Q: What does LC-ωPBE-D3(BJ)/SMD//B3LYP-D4 give for the wet-etch step in which HF in water breaks the In-N bond of the InN cluster model In(NH2)2(NH3)-NHIn(NH2)2(NH3) (3 additional explicit waters, etchant concentration 1 mol/L, via initial coordination of the entering group to the metal) (remark: this method missed its lab check; includes the metal's uptake of water; the metal may hold too few waters; forms with a further bridge, which can be much lower, were left out)?
A: The Gibbs energy of the reactant complex relative to the separated reactants (25 °C) is -243.9 kJ/mol, the Gibbs energy of the first transition state relative to the separated reactants (In-F forms, 25 °C) is -223.3 kJ/mol, the Gibbs energy of the intermediate relative to the separated reactants (with the bond whole and a new group other than water on the metal, 25 °C) is -244.9 kJ/mol, the Gibbs energy of the second transition state relative to the separated reactants (In-N breaks, 25 °C) is -192.4 kJ/mol and the Gibbs energy of the product complex relative to the separated reactants (25 °C) is -219.6 kJ/mol.

Task: estimate the ωB97M-V/C-PCM//B3LYP-D4 result for the aqueous cleavage of the Ge-Ge bond of Ge(OH)2F-GeH3 (a cluster model of germanium) by water (3 further explicit waters, in pure water, associative path) (remark: this method missed its lab check).
Answer: Gibbs energy of the reactant complex relative to the separated reactants (25 °C) 17.2 kJ/mol, Gibbs energy of the first transition state relative to the separated reactants (Ge-O forms and 2 H transfers, 25 °C) 61.7 kJ/mol, Gibbs energy of the first intermediate relative to the separated reactants (adduct, 25 °C) 52.4 kJ/mol, Gibbs energy of the second transition state relative to the separated reactants (Ge-Ge breaks, 25 °C) 164.0 kJ/mol and Gibbs energy of the second intermediate relative to the separated reactants (with the bond broken and a new group on the center, 25 °C) 161.2 kJ/mol

Task: estimate the LC-ωPBE-D3(BJ)/SMD//B3LYP-D4 result for the aqueous SiF3-NHSi(CH3)3 + HF2⁻ reaction (Si–N cleavage, SiCN cluster model) (1 M etchant, 3 more waters treated explicitly, associative channel) (remark: this method missed its lab check).
Answer: Gibbs energy of the reactant complex relative to the separated reactants (25 °C) 34.7 kJ/mol, Gibbs energy of the first intermediate relative to the separated reactants (adduct, 25 °C) -6.4 kJ/mol, Gibbs energy of the second transition state relative to the separated reactants (2 H transfers, 25 °C) 6.8 kJ/mol, Gibbs energy of the second intermediate relative to the separated reactants (adduct, 25 °C) -13.7 kJ/mol, Gibbs energy of the third transition state relative to the separated reactants (Si-O forms, 25 °C) -9.5 kJ/mol and Gibbs energy of the third intermediate relative to the separated reactants (adduct, 25 °C) -44.3 kJ/mol

Q: What does LC-ωPBE-D3(BJ)/SMD//B3LYP-D4 give for the reaction of the SiGe model cluster SiH3-GeH3 with HF2⁻ and NH4⁺ in water that breaks the Si–Ge bond (explicit solvation by 3 extra waters, 1 molar etchant in preassociated form, associative channel) (remark: this method missed its lab check)?
A: The Gibbs energy of the reactant complex relative to the separated reactants (25 °C) is 26.9 kJ/mol, the Gibbs energy of the first transition state relative to the separated reactants (Si-F forms and 2 H transfers, 25 °C) is 73.5 kJ/mol, the Gibbs energy of the first intermediate relative to the separated reactants (adduct, 25 °C) is 67.4 kJ/mol, the Gibbs energy of the second intermediate relative to the separated reactants (with the bond broken and a new group on the center, 25 °C) is 96.0 kJ/mol, the Gibbs energy of the third transition state relative to the separated reactants (H transfer, 25 °C) is 90.8 kJ/mol and the Gibbs energy of the product complex relative to the separated reactants (25 °C) is -52.2 kJ/mol.

Q: What does ωB97M-V/SMD//B3LYP-D4 give for the aqueous oxidation of the Si-Si bond of SiH-Si at a corner of a ten-atom cage cut from silicon and capped with H, as on a (111) face (a cluster model of silicon) by peracetic acid with HF (3 further explicit waters, etchant at 1 mol/L, its parts already together, multistep oxidation) (remark: this method missed its lab check)?
A: The Gibbs energy of the reactant complex relative to the separated reactants (25 °C) is 22.5 kJ/mol, the Gibbs energy of the intermediate relative to the separated reactants (adduct, 25 °C) is 106.3 kJ/mol, the Gibbs energy of the second transition state relative to the separated reactants (Si-O forms, Si-Si breaks, O-O breaks and H transfer, 25 °C) is 117.5 kJ/mol and the Gibbs energy of the product complex relative to the separated reactants (25 °C) is -444.0 kJ/mol.

Q: What does ωB97M-V/C-PCM//B3LYP-D4 give for the breaking of the Si-N bond by H2PO4⁻(aq) in SiN_x modeled as the cluster Si(OH)2F-NHSiH3 (1 M etchant, 3 more waters treated explicitly, associative channel) (remark: this method missed its lab check)?
A: The Gibbs energy of the reactant complex relative to the separated reactants (25 °C) is -6.5 kJ/mol, the Gibbs energy of the first transition state relative to the separated reactants (Si-O forms, 25 °C) is 10.2 kJ/mol, the Gibbs energy of the first intermediate relative to the separated reactants (adduct, 25 °C) is -2.8 kJ/mol, the Gibbs energy of the second transition state relative to the separated reactants (H transfer, 25 °C) is 41.6 kJ/mol, the Gibbs energy of the second intermediate relative to the separated reactants (adduct, 25 °C) is -1.0 kJ/mol and the Gibbs energy of the third transition state relative to the separated reactants (Si-N breaks, 25 °C) is 4.6 kJ/mol.

Q: What does LC-ωPBE-D3(BJ)/SMD//B3LYP-D4 give for the aqueous cleavage of the Si-Ge bond of SiH3-GeH3 (a cluster model of SiGe) by F⁻ with NH4⁺ (3 further explicit waters, etchant at 1 mol/L, its parts already together, associative path) (remark: this method missed its lab check)?
A: The Gibbs energy of the reactant complex relative to the separated reactants (25 °C) is 30.8 kJ/mol, the Gibbs energy of the first transition state relative to the separated reactants (Si-F forms, 25 °C) is 70.6 kJ/mol, the Gibbs energy of the first intermediate relative to the separated reactants (adduct, 25 °C) is 58.3 kJ/mol, the Gibbs energy of the second intermediate relative to the separated reactants (with the bond broken and a new group on the center, 25 °C) is 87.9 kJ/mol, the Gibbs energy of the third intermediate relative to the separated reactants (with the bond broken and a new group on the center, 25 °C) is 86.7 kJ/mol and the Gibbs energy of the fourth transition state relative to the separated reactants (H transfer, 25 °C) is 89.6 kJ/mol.

Q: What does ωB97M-V/C-PCM//B3LYP-D4 give for the aqueous cleavage of the Si-O bond of Si(OH)3-OPO(OH)2 (a cluster model of phosphosilicate glass) by HF with H3PO4 (explicit solvation by 3 extra waters, 1 molar etchant in preassociated form, associative channel) (remark: this method missed its lab check)?
A: The Gibbs energy of the reactant complex relative to the separated reactants (25 °C) is 5.9 kJ/mol, the Gibbs energy of the first transition state relative to the separated reactants (Si-F forms and 2 H transfers, 25 °C) is 51.4 kJ/mol, the Gibbs energy of the intermediate relative to the separated reactants (adduct, 25 °C) is -3.0 kJ/mol, the Gibbs energy of the second transition state relative to the separated reactants (Si-O breaks, 25 °C) is 2.7 kJ/mol and the Gibbs energy of the product complex relative to the separated reactants (25 °C) is -23.3 kJ/mol.